When Ca3Au2Sn (space group P4/mmm) is calculated with DFT-r2SCAN, the elastic modulus c11 is 80.4 GPa, the elastic modulus c12 is 34.9 GPa, the elastic modulus c13 is 37.9 GPa, the elastic modulus c33 is 83.0 GPa, the elastic modulus c44 is 31.7 GPa and the elastic modulus c66 is 25.0 GPa. When fergusonite lutetium niobate (space group C2/c) is calculated with DFT-r2SCAN, the elastic modulus c11 is 250 GPa, the elastic modulus c12 is 87.9 GPa, the elastic modulus c13 is 172 GPa, the elastic modulus c22 is 249 GPa, the elastic modulus c23 is 89.0 GPa and the elastic modulus c33 is 285 GPa. When C14H8Mn2N2O10 (space group P21/c) is calculated with r2SCAN+rVV10, the elastic modulus c11 is 20.6 GPa, the elastic modulus c12 is 13.8 GPa, the elastic modulus c13 is 18.5 GPa, the elastic modulus c22 is 27.5 GPa, the elastic modulus c23 is 19.2 GPa and the elastic modulus c33 is 165 GPa. When Y4C2Se (space group R-3m) is calculated with r2SCAN+rVV10 (remark: elastically unstable), the elastic modulus c11 is 167 GPa, the elastic modulus c12 is 51.6 GPa, the elastic modulus c13 is 28.2 GPa, the elastic modulus c33 is 143 GPa, the elastic modulus c44 is -7.6 GPa and the elastic modulus c14 is -0.2 GPa. We ran r2SCAN+rVV10 on NaNbO(SeO3)2 (space group Cmc2_1) and found that its elastic modulus c44 is 45.8 GPa, its elastic modulus c55 is 40.8 GPa and its elastic modulus c66 is 28.2 GPa. We ran r2SCAN+rVV10 on C13H28N2O13 (space group P1) and found that its elastic modulus c45 is -0.4 GPa, its elastic modulus c46 is -1.0 GPa and its elastic modulus c56 is -1.7 GPa. When CoGaGe (space group Pnma) is calculated with DFT-r2SCAN, the elastic modulus c11 is 248 GPa, the elastic modulus c12 is 70.1 GPa, the elastic modulus c13 is 115 GPa, the elastic modulus c22 is 156 GPa, the elastic modulus c23 is 90.1 GPa and the elastic modulus c33 is 206 GPa. We ran r2SCAN+rVV10 on C10H9BrCuNS (space group P-1) and found that its elastic modulus c44 is 10.2 GPa, its elastic modulus c55 is 3.8 GPa, its elastic modulus c66 is 2.2 GPa, its elastic modulus c14 is -1.5 GPa, its elastic modulus c15 is -0.8 GPa and its elastic modulus c16 is 0.6 GPa. We ran DFT-r2SCAN on Nb4Mo3Rh (space group Pmmm) and found that its elastic modulus c44 is 135 GPa, its elastic modulus c55 is 58.9 GPa and its elastic modulus c66 is 68.5 GPa. When Y2Au4InGa3 (space group P-4m2) is calculated with DFT-r2SCAN, the elastic modulus c11 is 128 GPa, the elastic modulus c12 is 81.1 GPa, the elastic modulus c13 is 94.5 GPa, the elastic modulus c33 is 152 GPa, the elastic modulus c44 is 32.1 GPa and the elastic modulus c66 is 30.6 GPa. We ran DFT-r2SCAN on Sc2MgIn3 (space group Cmmm) and found that its elastic modulus c44 is 49.0 GPa, its elastic modulus c55 is 58.4 GPa and its elastic modulus c66 is 42.5 GPa. We ran DFT-r2SCAN on CePd2Si2 (space group I4/mmm) and found that its elastic modulus c11 is 197 GPa, its elastic modulus c12 is 63.5 GPa, its elastic modulus c13 is 104 GPa, its elastic modulus c33 is 215 GPa, its elastic modulus c44 is 73.1 GPa and its elastic modulus c66 is 48.9 GPa. We ran DFT-r2SCAN on Ca2Pd(PO4)2 (space group C2/m) (remark: elastically unstable) and found that its elastic modulus c44 is -20.8 GPa, its elastic modulus c55 is 33.0 GPa, its elastic modulus c66 is 21.4 GPa, its elastic modulus c15 is -7.9 GPa, its elastic modulus c25 is 8.7 GPa and its elastic modulus c35 is -6.3 GPa. We ran r2SCAN+U on Ca2CrAsO6 (space group P2_1/m) and found that its elastic modulus c44 is 126 GPa, its elastic modulus c55 is 110 GPa, its elastic modulus c66 is 112 GPa, its elastic modulus c15 is 10.4 GPa, its elastic modulus c25 is -3.0 GPa and its elastic modulus c35 is -9.1 GPa. When LaAgCu2F8 (space group I-4) is calculated with DFT-r2SCAN, the elastic modulus c16 is 14.5 GPa. When TlLa5S8 (space group I-4) is calculated with DFT-r2SCAN, the elastic modulus c11 is 119 GPa, the elastic modulus c12 is 34.7 GPa, the elastic modulus c13 is 40.2 GPa, the elastic modulus c33 is 133 GPa, the elastic modulus c44 is 30.9 GPa and the elastic modulus c66 is 19.3 GPa.